First-principles data

MgZrPtAg(110) (F4̄3m), 4.6 Å slab
functional: HSE06
theoretical bandgap energy: 0.00 eV

TaV₂Ge₆ (C222)
functional: PBEsol+DMFT
theoretical bandgap energy: 0.00 eV

V₄GeSiN₂ (P6̄m2)
functional: r2SCAN
theoretical bandgap energy: 0.00 eV

Y₃IrPd₂Al₃(101̄0) (P6̄2m), 12.1 Å slab
functional: HSE06
theoretical bandgap energy: 0.00 eV

ZnAl₃(010) (C2/m), 4.2 Å slab
functional: HSE06
theoretical bandgap energy: 0.00 eV

ZnS2C2O6F6 (R-3)
functional: rVV10
theoretical bandgap energy: 5.37 eV

cesium dibromoiodate(I) (R3̄m), (112̄0) slab, 12.8 Å slab
functional: HSE06
theoretical bandgap energy: 3.02 eV

PdCo₃SiGe₃(010) (Cm), 3.6 Å slab
functional: HSE06
theoretical bandgap energy: 0.00 eV

Au5Ag2 (C2/c), (001) surface, 7.5 Å film
functional: HSE06
theoretical bandgap energy: 0.00 eV

Na₂AuCoO₄(010) (Amm2), 9.0 Å slab
functional: r2SCAN
remark: not the ground state
theoretical bandgap energy: 0.27 eV

SrAgCu (I-4m2)
functional: HSE06
theoretical bandgap energy: 0.00 eV

La5YAs6 (C2/m), (010) surface, 19.3 Å film
functional: HSE06
theoretical bandgap energy: 0.00 eV

Pb₅CdS₆ (P3̄m1)
functional: MS-PBEl
theoretical bandgap energy: 0.72 eV

Ta₃W₄Cr(110) (P4/mmm), 11.1 Å slab
functional: HSE06
theoretical bandgap energy: 0.00 eV

Hg₂Zn₈S₂Te₅Se₃ (C2)
functional: mBJ
theoretical bandgap energy: 1.60 eV

InGaSe₃(010) (Cc), 6.0 Å slab
functional: HISS
theoretical bandgap energy: 2.77 eV

AgCdInSe₃ (Cm)
functional: vdW-DF3-opt2
theoretical bandgap energy: 0.00 eV

NaLi₂WO₃F₃ (R3)
functional: HSE06
theoretical bandgap energy: 5.86 eV

CoAsS (Pmn21)
functional: HSE06
theoretical bandgap energy: 0.82 eV
expt.: CoAsS (cobaltite, Pca21): band gap = 0.5 eV

RuIr5 (P4/mmm), (110) surface, 7.6 Å film
functional: PBEsol
theoretical bandgap energy: 0.00 eV

MgNiIn(100) (Pnma), 8.5 Å slab
functional: PBEsol
theoretical bandgap energy: 0.00 eV

SrMgZnGa₂(100) (I4̄m2), 6.5 Å slab
functional: r2SCAN+D3(BJ)-ATM
theoretical bandgap energy: 0.00 eV

Zn2ScAs2 (P-3m1)
functional: HISS
theoretical bandgap energy: 0.00 eV

Zn₅SSe₂Te₂(100) (I4̄m2), 8.2 Å slab
functional: HISS+SOC
theoretical bandgap energy: 2.70 eV